First-principles data

CoAg3 (Pm-3m) by HSE06 -> D(E) averaged from about 0.2 eV below to about 0.2 eV above EF 0.237 states/eV per atom, highest spin moment of any atom 2.050 Bohr magnetons
Ti₃HfN₂ (P4mm, #99), +0.75% axial strain in the [001] direction by r2SCAN+SOC -> D(E) averaged from about 0.2 eV below to about 0.2 eV above EF 0.454 states/eV per atom, E_strained − E_unstrained 0.541 meV atom⁻¹, longitudinal stress in uniaxial tension (+) or compression (−) 1.649 GPa
PtIn4 (Im-3m) by r2SCAN (remark: doubtful) -> D(E) averaged from about 0.2 eV below to about 0.2 eV above EF 0.505 states/eV per atom
SrPtSb (P63/mmc) by PBEsol -> D(E) averaged from about 0.2 eV below to about 0.2 eV above EF 0.820 states/eV per atom
Hf₃Y₂N₄ (P3̄m1, #164) by r2SCAN+SOC -> D(E) averaged from about 0.2 eV below to about 0.2 eV above EF 0.263 states/eV per atom
Ga₄Au₃PdBa₂ (P4̄m2, #115) by PBEsol -> D(E) averaged from about 0.2 eV below to about 0.2 eV above EF 0.508 states/eV per atom
Pd₆Sc₂B (Fm3̄m, #225) by HSE06 (remark: doubtful: the average over energy may be far from the value at the Fermi level itself, and can even change the other way) -> D(E) averaged from about 0.2 eV below to about 0.2 eV above EF 0.620 states/eV per atom
HgZr₄ (C2/m, #12) by r2SCAN -> D(E) averaged from about 0.2 eV below to about 0.2 eV above EF 0.968 states/eV per atom
Bi₂SnCu (I4̄2d, #122) by r2SCAN -> D(E) averaged from about 0.2 eV below to about 0.2 eV above EF 0.508 states/eV per atom
Cu₃AsSe₄ (Pm, #6) by HSE06 -> D(E) averaged from about 0.2 eV below to about 0.2 eV above EF 0.361 states/eV per atom
CuAu₃ (Pm3̄m, #221), (110) biaxial strain, ε = +2% by vdW-DF3-opt1 (remark: doubtful) -> D(E) averaged from about 0.2 eV below to about 0.2 eV above EF 0.330 states/eV per atom, Fermi-surface average of vF 8.610 10⁵ m/s
Nb₆Ta (I4/mmm, #139) by optB88-vdW -> D(E) averaged from about 0.2 eV below to about 0.2 eV above EF 1.556 states/eV per atom
Zr₂HfO (C2, #5), under 12 GPa pressure by PBEsol -> D(E) averaged from about 0.2 eV below to about 0.2 eV above EF 0.591 states/eV per atom
ZrTiSe4 (P2/m), -3% uniaxial strain along [010] by r2SCAN+D3(BJ) -> D(E) averaged from about 0.2 eV below to about 0.2 eV above EF 0.123 states/eV per atom, E_strained − E_unstrained 7.686 meV atom⁻¹, longitudinal stress in uniaxial tension (+) or compression (−) -3.450 GPa
ReW₂S₃Se₃ (Cm, #8) by r2SCAN+D3(BJ)+SOC -> D(E) averaged from about 0.2 eV below to about 0.2 eV above EF 0.470 states/eV per atom
V₆N (P3̄1m, #162) by OFR2 -> D(E) averaged from about 0.2 eV below to about 0.2 eV above EF 1.320 states/eV per atom